First-principles data

Compound; Space group; System; Theory; Frequency of the lowest Γ-point optical mode (negative values denote imaginary frequencies) [cm⁻¹]
BiSbAlS4I; Cm, #8; -; HSE06+D3(BJ); 52.63
fluorite-type PtSn2; Fm-3m; +2% biaxial strain in the (111) plane, other dimensions held; r²SCAN; 111.8
L12 VRh3; -; uniaxial [111] strain of +1.5%, laterally clamped; HSE06; 89.43
Sr2Au3Ge; R-3m, #166; -1.5% equibiaxial strain in (0001); r²SCAN; 33.88